First-principles data

a Ge vacancy near the interface of SiO2 on Si0.5Ge0.5(001) strained to Si, 4.9 Å into the Si0.5Ge0.5 from interface 2, at a site bonded to 2 Ge + 2 Si / DFT-r2SCAN (remark: one site in one model; a nearby site is lower; a lower state of another sort isn't counted; the defect moves or rebonds away from this site; not converged with the cell's size; the same calculation in HSE06 missed its lab check) / trap energy ET − EV for the -1/-2 transition, with respect to the Si₀.₅Ge₀.₅ valence band: 0.38 eV